Simulation summary

formula, symmetry, method, transverse speed of sound in a polycrystal [km/s], elastic Debye temperature [K]
Ge4ZrNbTi2O16, "I222, orthorhombic", MACE-MPA-0 (machine-learned potential), 3.428, 498.5
LaLuAl2O6, "R3, rhombohedral", SevenNet-l3i5 (machine-learned potential), 3.663, 548.4
YInSi2O7, "C2, monoclinic", MACE-MPA-0 (machine-learned potential), 3.669, 520.9
TaWTi6C8, P2/m, GFN1-xTB (tight binding), 4.394, 687.9